compound	system	method	remark	atom-to-atom spread (1σ) of the initial-state Ga 1s shift [eV]	lowest initial-state Ga 1s core-level shift (CLS) with respect to the mean binding energy [eV]	initial-state EB,max − ⟨EB⟩ for the Ga 1s level of these atoms [eV]
low-density a-InGaZnO4 (ρ = 5.24 g/cm³)	24 Ga atoms, defect-free, quenched sample 4	r2SCAN meta-GGA	not checked against measurements; a learned potential made the glass	0.22	-0.34	0.44